First-principles data

At the hybrid DFT (HSE06) level, HoOF (R-3m) (remark: 4f levels left out) shows a calculated min. direct gap of 6.80 eV.